compound & symmetry & system & observed & method & remark & result \\
\hline
ScAg4 & I4/m & - & - & DFT-r2SCAN & - & net spin moment 0.00 μB per atom \\
NdSbTe4 & P4/nmm & - & - & optB86b-vdW & 4f moments left out & net spin moment 0.00 μB per atom \\
Pb7Sb2F20 & Imm2 & - & - & r2SCAN+rVV10 & - & net spin moment 0.00 μB per atom \\
Y2AlTeSeBr5 & C2 & - & - & DFT-r2SCAN & - & modulus of rigidity (G) 5 GPa; elastic modulus 13 GPa \\
mullite-type Bi2Fe4O9 & - & - & - & r2SCAN+U & - & formation enthalpy -1.59 eV atom⁻¹ \\
TaVN2 & P-6m2 & - & - & DFT-r2SCAN & - & calculated bandgap energy 0.00 eV \\
HgNiO3 & R-3 & - & - & r2SCAN+U & - & density 8.96 g/cm3; E_compound − E_competing phases 155 meV atom⁻¹ \\
(100)-oriented copper iodide surface & C2/m & - & CuI (F-43m): ionisation energy = 5.2 eV & r2SCAN+rVV10 & - & ionisation energy 5.13 eV \\
NaCl-type thorium monophosphide & - & - & - & DFT-r2SCAN & - & √⟨v_F²⟩ 6.97 10⁵ m/s; intraband plasma frequency for a-axis polarisation 5.68 eV; unscreened plasma frequency along b 5.68 eV; c-axis plasma frequency 5.68 eV \\
Na2ScIn3Te6 & P-3m1 & - & - & r2SCAN+rVV10 & - & modulus of rigidity (G) 20 GPa; elastic modulus 52 GPa \\
marcasite-type ruthenium ditelluride & - & temperature: 300 & - & DFT-r2SCAN & - & LTC in the direction of easiest heat flow at 300 K from the phonon Boltzmann equation at the r2SCAN level 26.30 W m⁻¹ K⁻¹; isotopically pure average lattice thermal conductivity at 300 K (r2SCAN, BTE) 26.79 W m⁻¹ K⁻¹; four-phonon contribution to the total scattering rate of heat-carrying phonons at 300 K (BTE, r2SCAN) 4.2 %; phonon MFP at 50% of cumulative κ_L at 300 K from the Boltzmann transport equation with r2SCAN 72.3 nm; lattice thermal conductivity κ_a at 300 K from r2SCAN BTE calculations 22.44 W m⁻¹ K⁻¹; phonon thermal conductivity along b at 300 K from r²SCAN Boltzmann transport calculations 21.16 W m⁻¹ K⁻¹ \\
MgZnNBr & Pna2_1 & - & - & DFT-r2SCAN & - & atomic volume 19.1 A^3/atom \\
Th2CoB10 & Pbam & - & - & DFT-r2SCAN & - & net spin moment 0.00 μB per atom \\
Th4CHS & Imma & - & - & DFT-r2SCAN & - & reflectance at a wavelength of 58.4 nm from time-dependent density functional theory 6.5 %; reflectance at a wavelength of 30.4 nm from time-dependent density functional theory 1.21 %; attenuation length at a wavelength of 58.4 nm from time-dependent DFT 9.9 nm; attenuation length at a wavelength of 30.4 nm from time-dependent DFT 25.2 nm \\
beryllium hydride & P4_2/mnm & temperature: 300, bands: hse06, carriers: electrons, doping: 19 & - & derived from HSE06 and from r2SCAN's bands fitted to HSE06's (with spin-orbit coupling) & - & calculated energy gap including spin-orbit interaction 4.42 eV \\
PtGeO4 & Fdd2 & - & - & DFT-r2SCAN & - & compression modulus 236 GPa \\
La5Si3O13 & P6_3/m & - & - & DFT-r2SCAN & - & net spin moment 0.00 μB per atom \\
(11-22)-oriented ordered Hf0.5Zr0.5 surface & P-6m2 & - & - & DFT-r2SCAN & - & E_vac − E_F 3.60 eV \\
orthorhombic calcium stannate & - & - & - & DFT-HSE06 & - & lattice contribution to the thermal conductivity at 300 K, maximum over all directions (Boltzmann transport, HSE06) 6.93 W m⁻¹ K⁻¹ \\
HfSe & P4/nmm & - & - & r2SCAN+D4 & - & compression modulus 73 GPa \\
ordered Cs2.5Rb0.5InBiAs & Cm & - & - & DFT-HSE06 & - & calculated bandgap energy 0.92 eV \\
MgNi3B2 & P6_222 & - & - & DFT-r2SCAN & - & atomic volume 9.8 A^3/atom \\
LaLuWB6 & Pbam & - & - & DFT-r2SCAN & - & density 9.17 g/cm3; E_compound − E_competing phases 52 meV atom⁻¹; cohesive energy (E_coh) 6.50 eV atom⁻¹; Fermi-level density of states 0.17 per eV per atom \\
CsFe2GeAs & I4mm & double counting: fixed, bands: r2scan, kelvin: 600, wavelength: 5000 & - & r2SCAN+DMFT at 600 K with no U on the anions and a fixed double counting, paramagnetic, from the conductivity under 0.5 eV & - & DMFT plasma frequency from the optical conductivity below 0.5 eV 2.31 eV \\
Ge3W4Te8I6 & P312 & - & - & r2SCAN+rVV10 & - & calculated bandgap energy 1.09 eV \\
AlHf4Se4S4 & F-43m & - & - & r2SCAN+rVV10 & - & width of the transparency window above the lowest plasmon 0.00 eV; width of the hyperbolic energy window 0.00 eV; chroma C* 9; lightness index L* 55; a* (+ red, − green) 0.00; b* component in CIE L*a*b* color space -9 \\
TiSn5O3 & P2_1 & - & - & Meep, on r2SCAN & - & WGP extinction ratio at 365 nm 35.5 dB; TM transmittance of the wire-grid polarizer at 365 nm 64 % \\
Ti3CrC4 & P63/mmc & - & - & DFT-r2SCAN & - & formation enthalpy -0.72 eV atom⁻¹ \\
BaCdTe2 & P2_1/c & - & - & DFT-HSE06 & - & net spin moment 0.00 μB per atom \\
AlS & Imm2 & - & - & a fit to the RPA's screening (on r2SCAN's bands) & - & range-separation parameter 1.17 Å⁻¹ \\
KLuO2 & R-3m & - & - & DFT-HSE06 & without LO-TO splitting & highest optical phonon frequency at Γ 501 cm-1 \\
PrYTe2 & R-3m & - & - & r2SCAN+rVV10 & - & modulus of rigidity (G) 26 GPa; elastic modulus 68 GPa \\